First-principles data

(100) tricobalt boride surface (space group Pnma, no. 62), 7.6 Å film | DFT-PBEsol | surface energy γ 3.2 J/m2
zinc blende indium antimonide (space group F-43m, no. 216), calcium substitutional on indium (CaIn), 1 in 16 | PBEsol+U+SOC | calculated energy of the lowest unoccupied state relative to the highest occupied state 0.000 eV
CsMgTlTe2 (space group C2/m) | PET-OMAD-S (machine-learned potential) | mean atomic volume 39 Å³ per atom
Mo₃SnS₆Se₂ (space group P3m1, no. 156), germanium substitutional on tin (GeSn), 1 in 4 | r²SCAN+rVV10 | ΔE_sub 0.2 eV
MnGa3 (space group P42/mnm), (100) surface, 12.3 Å film | DFT-PBEsol | electron work function 4.2 eV
(0001) NbNi₃ surface (space group P6₃/mmc, no. 194), 6.4 Å film | TASK | electron work function 4.5 eV
ordered Pt₅In₀.₅Ga₂.₅ (space group P2/m, no. 10) | DFT-r2SCAN | bulk modulus B 188 GPa
MgZnO2 (space group Pmmn), (100) surface, 9.0 Å film | DFT-r2SCAN | ionisation energy 5.0 eV
(11-20) Zr₂N₂Te surface (space group P6₃/mmc, no. 194), 5.5 Å film | HISS (remark: doubtful: it includes the strain energy of another functional's geometry) | surface energy γ 1.1 J/m2
LaAu₃Ge (space group P1, no. 1), aluminum substitutional on germanium (AlGe), 1 in 7 | DFT-PBEsol | a-axis lattice constant 4.997 angstrom | b lattice parameter 4.974 angstrom | c lattice constant 5.148 angstrom | average distance from the dopant site to its 5 nearest neighbors 2.597 angstrom | volume change per atom -0.899 %
(11-20) AgCu₃ surface (space group R-3m, no. 166), 4.0 Å film | AM05 (remark: doubtful: it includes the strain energy of another functional's geometry) | surface energy γ 1.8 J/m2
(110) MnIrCoAl surface (space group F-43m, no. 216), 8.3 Å film | DFT-PBEsol | net magnetization 1.0 Bohr magnetons per atom
YZrAs, (100) film, about 8 Å thick (on the ordered crystal's own axes) | MS0 | electronic density of states near the Fermi level (within about 0.2 eV) 1.119 states/eV per atom
Ti₇CuAl₆ (space group P2/m, no. 10), zirconium substitutional on titanium (ZrTi) (site 2 of 4), 1 in 14 | DFT-PBEsol | electronic density of states near the Fermi level (within about 0.4 eV) 0.910 states/eV per atom
Ta₃W₂Fe (space group P4/mmm, no. 123), aluminum substitutional on iron (AlFe), 1 in 4 | r²SCAN+rVV10 (remark: doubtful: it includes the strain energy of another functional's geometry) | ΔE_sub -0.3 eV
(100) WSi₂C₃ surface (space group Imm2, no. 44), 7.6 Å film | DFT-r2SCAN | mean nearest-neighbour (NN) spacing 1.868 angstrom | extent of the slab's atomic coordinates along the surface normal 6.091 angstrom | separation of the closest pair of atoms 1.788 angstrom